Simulation summary

When Ba4Mg3ZnGe4 (Imm2) is calculated with HSE (remark: doubtful: it includes the strain energy of another functional's geometry), the formation energy referenced to the P63/mmc phases of BaZnGe and BaMgGe is 8.356 meV atom⁻¹.
We ran HSEsol on Ba4MgZn3Ge4 (Imm2) (remark: doubtful: it includes the strain energy of another functional's geometry) and found that its formation energy referenced to the P63/mmc phases of BaZnGe and BaMgGe is 12.19 meV atom⁻¹.